Calculated properties

crystal	space group	theory	DOS(EF) [per eV per atom]
CoMn₂S₄	C2/m	r2SCAN meta-GGA	0.38
Sc₂AuAl₃	Pmm2	r2SCAN meta-GGA	0.56
La8Co3Rh2	C2/m	r2SCAN meta-GGA	0.67
Ca₂Mg₃Zn₃Ge₃	P-62m	r2SCAN meta-GGA	0.22
EuAu₃In₃	Pmmn	r2SCAN meta-GGA	0.41
Nb₃Mo₃Al₂	R32	r2SCAN meta-GGA	0.94
CaCu4Zn	F-43m	r2SCAN meta-GGA	0.57
Zr₂CoGe₂	C2/m	r2SCAN meta-GGA	0.36